Simulation summary

Task: estimate the rev-vdW-DF2 result for WMo2 (No. 69).
Answer: electronic density of states near the Fermi level (within about 0.2 eV) 0.595 states/eV per atom and Fermi-surface average of vF 7.207 10⁵ m/s